1. tetragonal perovskite NbKO3, Ca replacing K (CaK), sublattice concentration 1/8: GGA-PBEsol (remark: doubtful) substitution energy -2.1 eV
2. HgP2 (space group P43212), Te replacing P (TeP) (next to 2 P), sublattice concentration 1/32: GGA-PBEsol substitution energy 1.2 eV
3. In3RhMg3 (space group P63/mmc), Zn replacing In (ZnIn), sublattice concentration 1/12: GGA-PBEsol substitution energy 0.3 eV
4. Te (space group P3121), Sn substituting for Te, 1 in 27: PBEsol+D3(BJ) (remark: doubtful: it includes the strain energy of another functional's geometry) substitution energy -0.8 eV
5. γ-WO3, Ge replacing W (GeW) (site 2 of 2), sublattice concentration 1/8: GGA-PBEsol (remark: doubtful: the cell isn't fully relaxed) substitution energy 6.5 eV
6. Ag11Sr3 (space group C2/m), Ca replacing Sr (CaSr) (16-fold site), sublattice concentration 1/6: rMS-RPBEl (remark: doubtful: it includes the strain energy of another functional's geometry) substitution energy 0.0 eV
7. delta′-NbN (space group P63/mmc), As replacing Nb (AsNb), sublattice concentration 1/24: rev-vdW-DF2 (remark: doubtful: it includes the strain energy of another functional's geometry) substitution energy 5.1 eV
8. Zr2Hf3Ge3 (space group P63/mcm), Ti replacing Zr (TiZr), sublattice concentration 1/8: r²SCAN substitution energy 0.0 eV
9. GaRhFeRu (space group F-43m), Mn replacing Ru (MnRu), sublattice concentration 1/8: GGA-PBEsol substitution energy 0.5 eV
10. Al6RhBa (space group P4/mmm), Ga replacing Al (GaAl) (next to 5 Al), sublattice concentration 1/24: r²SCAN+SOC substitution energy -0.6 eV
11. Hf4Co7Ge6 (space group Im-3m), Ni substituting for Co (6-fold site), 1 in 14: HSE substitution energy -0.4 eV
12. Al3Cu2 (space group P-3m1), Sc replacing Al (ScAl) (6-fold site), sublattice concentration 1/27: HSE (remark: doubtful: it includes the strain energy of another functional's geometry) substitution energy 0.1 eV
13. VNaO2F2 (space group P21), Li replacing Na (Li(Na)), sublattice concentration 1/4: HSE (remark: doubtful: it includes the strain energy of another functional's geometry) substitution energy -0.1 eV
14. AlPt2Mg (space group I4/mmm), In replacing Mg (InMg), sublattice concentration 1/8: PET-MAD-S 1.6 (machine-learned potential) substitution energy 1.5 eV
15. Sc4MgCaO8 (space group R3m), Cd replacing Sc (CdSc) (4-fold site), sublattice concentration 1/16: r²SCAN+rVV10 substitution energy 7.9 eV
16. Ti3Si5C8 (space group Cm), P replacing Si (PSi) (site 5 of 5), sublattice concentration 1/10: WC (remark: doubtful: it includes the strain energy of another functional's geometry) substitution energy 0.7 eV